We ran GFN1-xTB (tight binding) on Ga6PAs5 [P3m1] and found that its G_VRH is 26.54 GPa, its Hill-averaged Young's modulus is 69.05 GPa, its elastic modulus C11 is 97.92 GPa, its elastic modulus C12 is 44.75 GPa, its elastic modulus C13 is 34.34 GPa and its elastic modulus C33 is 97.64 GPa. When ZrSiN2O [Cc, #9] is calculated with SevenNet-0+D3(BJ) (machine-learned potential), the G_VRH is 40.39 GPa, the Hill-averaged Young's modulus is 108.6 GPa, the Poisson's ratio (Hill) is 0.344, the longitudinal wave velocity of the polycrystalline aggregate is 7.001 km s⁻¹, the vt (polycrystal) is 3.414 km s⁻¹ and the elastic Debye temperature θD is 456.5 K.